Simulation summary

At the PBEsol+D3(BJ) level, elpasolite cesium sodium lanthanum bromide in Fm-3m, No. 225 shows a formation enthalpy of -2.3 eV atom⁻¹. At the PBEsol level, the (10-10) facet of GaAl2N3 in P31m, No. 157 (thickness t = 9.4 Å) shows a surface energy of 2.2 J m⁻². At the DD-r²SCANH level, a neutral Ge-site vacancy (V_Ge) in ordered Sn0.5Ge0.5O2 in C2/m, No. 12 (simulation box of 36 atoms) shows a calculated largest energy gap near the Fermi level of 3.769 eV, a calculated E_LUMO − E_HOMO of 3.769 eV, a net magnetic moment of the simulation cell (spin only) of 4 μ_B and a max. atomic spin moment m_s of 0.905 μ_B. According to r2SCAN, substitutional Se on the P site (Se_P) (site 1 of 4) in Ga5AlP6 in Pmm2, No. 25 (1 of 12 replaced) has a lattice constant a of 3.871 Å, a cell length b of 11.82 Å, a c of 5.393 Å, an average distance from the impurity site to the 4 nearest atoms of 2.523 Å and a volume change per atom of 1.296 %. According to vdW-DF2, a neutral Ag vacancy (13-fold site) in Ag2Sn in P-62m (27-atom cell) has a near-Fermi-level density of states (DOS, window half-width ≈ 0.4 eV) of 0.327 states/eV per atom. According to r2SCAN, RuCo2Ga4 in I4/mmm, No. 139 has a V/N of 14 Å3/atom. At the vdW-DF-cx+U+SOC level, the (100) surface of TmNi2P2 in I4/mmm (3.8 Å film) (remark: doubtful) shows an E_vac − E_F of 4.0 eV. At the r2SCAN level, Pd3Ag2Al in C2/m, No. 12 shows a near-Fermi-level density of states (DOS, window half-width ≈ 0.4 eV) of 0.251 states/eV per atom. According to PBEsol, MgLa12In3 in P4/mmm, No. 123 has a bulk modulus of 40 GPa. According to PET-OMAD-S (machine-learned potential), the (1 1 0) facet of chalcopyrite In0.5Ga0.5As (thickness t = 10.4 Å) has a surface energy of 0.6 J m⁻². According to PET-OMat-S (machine-learned potential), Fe3Co2Pt4 in C2/m, No. 12 has a lowest q = 0 optical phonon frequency ν_opt (minus sign if imaginary) of 94.29 cm-1. At the SevenNet-l3i5 (machine-learned potential) level, Hg2Zn2STe3 in Cm shows a lowest q = 0 optical phonon frequency ν_opt (minus sign if imaginary) of 18.80 cm-1. At the PBEsol level, substitutional Au on the Ir site (Au_Ir) (next to 3 In and 6 Y) in Y3Ir2In4 in P-6, No. 174 (8.33% Au-doped) shows a near-Fermi-level density of states (DOS, window half-width ≈ 0.4 eV) of 0.556 states/eV per atom. At the r2SCAN level, the (0 1 0) facet of Ba2SrSn2Sb4 in C2/m, No. 12 (thickness t = 10.7 Å) shows a valence band maximum below the vacuum level of 3.3 eV. According to mBJ, Sn4Hg2S3Te3 in Pm, No. 6 has a median of the energy distribution of optical transitions of 2.594 eV. According to r2SCAN, the (11-20) surface of MgSn2As2 in R-3m (6.1 Å film) has an electron affinity χ of 3.8 eV. At the PBEsol level, Mo4Co3 in P6/mmm, No. 191 shows a single-crystal elastic constant C33 of 606.5 GPa, a single-crystal elastic constant C44 of 117.3 GPa, a VRH Poisson's ratio of 0.307, a v_L (polycrystal) of 6.702 km/s, a v_t (polycrystal) of 3.536 km/s and an elastic Debye temperature θ_D of 501.6 K. According to GAM, a neutral Ge-on-Si antisite (Ge_Si) (site 3 of 4) in Si2CGe in Pmc2_1, No. 26 (simulation box of 32 atoms) has a near-Fermi-level density of states (DOS, window half-width ≈ 0.4 eV) of 0.067 states/eV per atom. According to HSE06, substitutional Hg on the Cd site (Hg_Cd) (site 1 of 3) in Cd3Zn3Se2Te4 in P3m1, No. 156 (1 of 12 replaced) has an energy of substitution of 0.7 eV. At the BLYP level, a neutral Ge-on-Sc antisite (Ge_Sc) in Sc2HfPd3Ge3 in Amm2, No. 38 (36-atom cell, μ_i = μ_i(pure element)) (remark: doubtful: it includes the strain energy of another functional's geometry) shows an E_f of 3.3 eV. According to PBEsol, Eu2NiCuAl4 in Pm, No. 6 has a lattice constant a of 4.056 Å, a cell length b of 6.998 Å, a c of 5.705 Å, a mass per unit volume of 5.859 g/cm3, an average nearest-neighbour interatomic distance of 2.567 Å and an average distance from Ni to its 6 nearest neighbors of 2.469 Å. According to HSEsol, NbPtPd4 in Cmmm has a near-Fermi-level density of states (DOS, window half-width ≈ 0.4 eV) of 0.447 states/eV per atom. According to PBEsol, MgAuP in P3m1 has a near-Fermi-level density of states (DOS, window half-width ≈ 0.4 eV) of 0.213 states/eV per atom. According to r2SCAN, a neutral O interstitial in ScBiSe in P4/nmm (24-atom cell, from the pure elements) has an E_f of -3.9 eV.